DFT (PBEsol) gives TiRhCoSn (R3m, #160) a volume of 15 Å³ per atom.
DFT (PBEsol) predicts that Ti2Si3C5 (I-4m2, #119) (remark: doubtful: the gap is so narrow that the bands may be inverted) has an electron effective mass of 0.39 electron masses.
LAK predicts that 2H-WSSe (P63mc) (remark: doubtful: it includes the strain energy of another functional's geometry) has a formation energy of -0.4 eV per atom.
DFT (PBEsol) predicts that Be3HgTe4 (P-43m, #215) has a hole mass (harmonic mean over directions) of 0.260 m_e, a shear modulus (Hill average) of 28.37 GPa, a Young's modulus (Hill average) of 72.68 GPa, an elastic constant C11 of 82.77 GPa and an elastic constant C12 of 41.56 GPa.
BEEF-vdW gives In2CN2O2 (P63/mmc) a shear modulus (Hill average) of 17.46 GPa, a Young's modulus (Hill average) of 49.97 GPa, an elastic constant C11 of 146.0 GPa, an elastic constant C12 of 120.1 GPa and an elastic constant C13 of 95.56 GPa.
HSE03 gives NiPd5C2 (C2) a calculated band gap of 0.0 eV.
HSE06 hybrid DFT gives TlAlW2O8 (P-3m1, #164) a formation energy of -2.2 eV per atom.
r2SCAN meta-GGA predicts that Mg2AuGaSe4 (I-42m, #121) has a calculated band gap of 1.3 eV.
r2SCAN meta-GGA gives HgPbSe (P3m1, #156) a lowest optical phonon at the zone centre (negative if imaginary) of 45.81 cm⁻¹.
r2SCAN meta-GGA gives ordered In0.75Ga0.25As0.75Sb0.25 (Amm2, #38) an elastic Debye temperature of 249.8 K.
r2SCAN meta-GGA predicts that CrNi5C2N2 (Cm, #8) has a calculated band gap of 0.0 eV.
GLLB-SC predicts that Ag2TeCl6 (R-3, #148) has a calculated band gap of 4.2 eV.